According to r2SCAN ΔSCF on r2SCAN+rVV10 geometries, a surface Ir atom (bonded to H and 9 Ir; 1.2 Å below the adsorbate-free surface's top heavy atom; one of 3 alike) beside intact adsorbed GaEt3 on Ir(111)-(2×2)-O (θ = 1/4, fcc sites) (adsorbed at an areal density of 0.98/nm²) (remark: its lab check passed, but had no case like this; at best metastable, as a reacted form is lower) has a BE(Ir 4f7/2) relative to the Fermi edge with single-line experimental calibration of 60.21 eV, an Ir 4f7/2 chemical shift referenced to the substrate's own Ir 4f7/2 line of -0.60 eV, an initial-state contribution to the Ir 4f7/2 core-level shift relative to the substrate peak of -0.59 eV and a final-state contribution to the Ir 4f7/2 core-level shift relative to the substrate peak of -0.01 eV.